Calculated properties

| crystal | case | method | remark | result |
|---|---|---|---|---|
| gas-phase reaction GeMe2(OH)2 → GeMe(OH)2 + Me | - | PBE0-D3(BJ) | - | bond dissociation enthalpy at 298 K 326.2 kJ/mol; reaction entropy at 298 K and 1 bar 168 J/(mol K) |
| the gas-phase reaction GeH2Me2 → GeH2Me + Me | - | ωB97M-V//PBE0-D3(BJ) | - | bond dissociation enthalpy at 298 K 329.4 kJ/mol; Gibbs energy of reaction at 298 K and 1 bar 280 kJ/mol; Gibbs energy of reaction at 500 K and 1 bar 246 kJ/mol; Gibbs energy of reaction at 700 K and 1 bar 213 kJ/mol |
| the gas-phase reaction LaCl3(OH2) → LaCl3 + H2O | - | ωB97M-V//PBE0-D3(BJ) | not checked against measurements | bond dissociation enthalpy at 298 K 95.9 kJ/mol; Gibbs energy of reaction at 298 K and 1 bar 58 kJ/mol; Gibbs energy of reaction at 500 K and 1 bar 31 kJ/mol; Gibbs energy of reaction at 700 K and 1 bar 5 kJ/mol |
| gas-phase reaction BCl2I → BCl2 + I | - | ωB97M(2)//PBE0-D3(BJ) | not checked against measurements | bond dissociation enthalpy at 298 K 334.8 kJ/mol |
| the gas-phase reaction Zr(OEt)4 → Zr(OEt)3 + OEt | - | r2SCAN-D4//PBE0-D3(BJ) | not checked against measurements | bond dissociation enthalpy at 298 K 444.4 kJ/mol |
| the gas-phase reaction Hf(SiH3)(OMe)3 → Hf(OMe)3 + SiH3 | - | ωB97M(2)//PBE0-D3(BJ) | not checked against measurements | bond dissociation enthalpy at 298 K 279.3 kJ/mol |
| gas-phase reaction AuCl(CNMe) → AuCl + CNMe | CNMe: methyl isocyanide | CCSD(T)//PBE0-D3(BJ) | - | bond dissociation enthalpy at 298 K 262.4 kJ/mol |
| gas-phase reaction Ti(CF3)(OMe)3 → Ti(OMe)3 + CF3 | - | ωB97M-V//PBE0-D3(BJ) | - | bond dissociation enthalpy at 298 K 251.1 kJ/mol; Gibbs energy of reaction at 298 K and 1 bar 188 kJ/mol; Gibbs energy of reaction at 500 K and 1 bar 143 kJ/mol; Gibbs energy of reaction at 700 K and 1 bar 99 kJ/mol |
| gas-phase reaction AsMe → As + Me | - | ωB97M(2)//PBE0-D3(BJ) | - | bond dissociation enthalpy at 298 K 236.3 kJ/mol |
| gas-phase reaction AsH2(OSiMe3) → AsH2 + OSiMe3 | - | CCSD(T)//PBE0-D3(BJ) | not checked against measurements | bond dissociation enthalpy at 298 K 336.8 kJ/mol |
| gas-phase reaction InCl2(NHiPr) → InCl2 + NHiPr | - | ωB97M-V//PBE0-D3(BJ) | not checked against measurements | bond dissociation enthalpy at 298 K 265.4 kJ/mol; Gibbs energy of reaction at 298 K and 1 bar 210 kJ/mol; Gibbs energy of reaction at 500 K and 1 bar 170 kJ/mol; Gibbs energy of reaction at 700 K and 1 bar 130 kJ/mol |
| gas-phase reaction Ru(PhEt)(C4H6) → Ru(C4H6) + PhEt | C4H6: butadiene, PhEt: ethylbenzene | CCSD(T)//PBE0-D3(BJ) | not checked against measurements | bond dissociation enthalpy at 298 K 337.1 kJ/mol |
| gas-phase reaction Mg(dmamp)2 → Mg(dmamp) + dmamp | dmamp: 1-dimethylamino-2-methyl-2-propoxo | r2SCAN-D4//PBE0-D3(BJ) | not checked against measurements | bond dissociation enthalpy at 298 K 443.5 kJ/mol |
| gas-phase reaction MoBr4 → MoBr3 + Br | - | CCSD(T)//PBE0-D3(BJ) | - | bond dissociation enthalpy at 298 K 270.9 kJ/mol |
| gas-phase reaction PbF → Pb + F | - | ωB97M-V//PBE0-D3(BJ) | spin-orbit coupling is treated only roughly | bond dissociation enthalpy at 298 K 390.7 kJ/mol; Gibbs energy of reaction at 298 K and 1 bar 366 kJ/mol; Gibbs energy of reaction at 500 K and 1 bar 348 kJ/mol; Gibbs energy of reaction at 700 K and 1 bar 330 kJ/mol |
| gas-phase reaction AuMe3(C2H4) → AuMe3 + C2H4 | - | ωB97M(2)//PBE0-D3(BJ) | this method missed its lab check | bond dissociation enthalpy at 298 K 86.3 kJ/mol |
| gas-phase reaction BCl3(OMe2) → BCl3 + Me2O | - | ωB97M(2)//PBE0-D3(BJ) | this method missed its lab check | bond dissociation enthalpy at 298 K 56.0 kJ/mol |
| gas-phase reaction Hf(OMe)3(SH) → Hf(OMe)3 + SH | - | PBE0-D3(BJ) | not checked against measurements | bond dissociation enthalpy at 298 K 392.3 kJ/mol; reaction entropy at 298 K and 1 bar 175 J/(mol K) |
| the gas-phase reaction ReCp(CO)2(OH2) → ReCp(CO)2 + H2O | - | ωB97M(2)//PBE0-D3(BJ) | not checked against measurements | bond dissociation enthalpy at 298 K 104.8 kJ/mol |
| gas-phase reaction SiCl3(NHiPr) → SiCl3 + NHiPr | - | ωB97M-V//PBE0-D3(BJ) | not checked against measurements | bond dissociation enthalpy at 298 K 445.4 kJ/mol; Gibbs energy of reaction at 298 K and 1 bar 389 kJ/mol; Gibbs energy of reaction at 500 K and 1 bar 348 kJ/mol; Gibbs energy of reaction at 700 K and 1 bar 307 kJ/mol |
| gas-phase reaction Zr(NCO)(NMe2)3 → Zr(NMe2)3 + NCO | - | PBE0-D3(BJ) | not checked against measurements | bond dissociation enthalpy at 298 K 518.5 kJ/mol; reaction entropy at 298 K and 1 bar 164 J/(mol K) |
| the gas-phase reaction Co(mmp)3 → Co(mmp)2 + mmp | mmp: 1-methoxy-2-methyl-2-propoxo | r2SCAN-D4//PBE0-D3(BJ) | not checked against measurements; a ground state's spin is unsure | bond dissociation enthalpy at 298 K 219.9 kJ/mol |
| gas-phase reaction Ni(CO)3(py) → Ni(CO)2(py) + CO | py: pyridine | ωB97M(2)//PBE0-D3(BJ) | this method missed its lab check | bond dissociation enthalpy at 298 K 135.9 kJ/mol |
| the gas-phase reaction BH2(SMe) → BH2 + SMe | - | PBE0-D3(BJ) | not checked against measurements | bond dissociation enthalpy at 298 K 462.3 kJ/mol; reaction entropy at 298 K and 1 bar 153 J/(mol K) |
| gas-phase reaction Ti(C5Me5)(OMe)3 → Ti(OMe)3 + C5Me5 | - | PBE0-D3(BJ) | not checked against measurements | bond dissociation enthalpy at 298 K 276.6 kJ/mol; reaction entropy at 298 K and 1 bar 270 J/(mol K) |
| gas-phase reaction VI → V + I | - | PBE0-D3(BJ) | a ground state's spin is unsure | bond dissociation enthalpy at 298 K 329.7 kJ/mol; reaction entropy at 298 K and 1 bar 89 J/(mol K) |
| gas-phase reaction GaCl2(OSiMe3) → GaCl2 + OSiMe3 | - | PBE0-D3(BJ) | not checked against measurements | bond dissociation enthalpy at 298 K 412.8 kJ/mol; reaction entropy at 298 K and 1 bar 186 J/(mol K) |
| gas-phase reaction Co(iPr-fmd)2 → Co(iPr-fmd) + iPr-fmd | iPr-fmd: N,N'-diisopropylformamidinato | ωB97M(2)//PBE0-D3(BJ) | not checked against measurements | bond dissociation enthalpy at 298 K 396.5 kJ/mol |
| gas-phase reaction Ti(C5Me5)H3 → Ti(C5Me5)H2 + H | - | PBE0-D3(BJ) | not checked against measurements; a structure keeps a stray imaginary mode | bond dissociation enthalpy at 298 K 232.9 kJ/mol; reaction entropy at 298 K and 1 bar 157 J/(mol K) |
| the gas-phase reaction MoO2(OH)2 → MoO2(OH) + OH | - | ωB97M(2)//PBE0-D3(BJ) | not checked against measurements | bond dissociation enthalpy at 298 K 451.9 kJ/mol |
| the gas-phase reaction ZrF3(OH) → ZrF2(OH) + F | - | ωB97M(2)//PBE0-D3(BJ) | not checked against measurements | bond dissociation enthalpy at 298 K 647.2 kJ/mol |
| gas-phase reaction Zr(MeCp)Et3 → Zr(MeCp)Et2 + Et | - | ωB97M-V//PBE0-D3(BJ) | not checked against measurements | bond dissociation enthalpy at 298 K 262.6 kJ/mol; Gibbs energy of reaction at 298 K and 1 bar 208 kJ/mol; Gibbs energy of reaction at 500 K and 1 bar 169 kJ/mol; Gibbs energy of reaction at 700 K and 1 bar 130 kJ/mol |